monoclinic TiGeSi2O8 (C2, monoclinic) by PBEsol (remark: doubtful: the cell and its end members may not have kept one structure) => GeSiO4–TiSiO4 mixing energy (C2221 endmembers as reference) 13.04 meV per atom